Simulation summary

According to PBEsol on HSE06 geometries, a Re-for-Sn substitution in rutile tin(IV) oxide (charge +2, spin 1/2, about D2h symmetry, nucleus: Re with 6 O at 1.89 to 1.94 Å, part of the defect and with the most spin) (remark: transition-metal guests' couplings missed their lab check; the orbital term is left out, and may be large) has an anisotropic ¹⁸⁷Re hyperfine constant b (A∥ = a + 2b) of -213 MHz. According to HSE06, a Re-for-Ga substitution in beta-gallia in C2/m, #12 (charge +3, spin 1/2, on the Ga site with 6 O at a mean 2.00 Å, about Cs symmetry, nucleus: Re with 6 O at 1.86 to 2.02 Å, part of the defect and with the most spin) (remark: transition-metal guests' couplings missed their lab check; the orbital term is left out, and may be large) has an anisotropic ¹⁸⁷Re hyperfine constant b (A∥ = a + 2b) of -242 MHz.